Within WC, trigonal SrPbCu2As2 [P-3m1] is found to have a density of states within about 0.2 eV of the Fermi level of 0.229 states/eV per atom.
monoclinic Co2Pd3Ni4 [C2/m] was studied in PET-OMat-S (machine-learned potential), where its lowest optical phonon at the zone centre (negative if imaginary) equals 123.8 cm⁻¹.